| crystal | system | theory | remark | minimum segregation energy over all sites, relative to the most stable bulk Ru site (negative if bound) [eV] |
|---|---|---|---|---|
| B at the (10-11)[1-210] symmetric tilt grain boundary in hcp Ru | 1.52 solute atoms per nm² | r2SCAN meta-GGA | this method missed its lab check | -0.52 |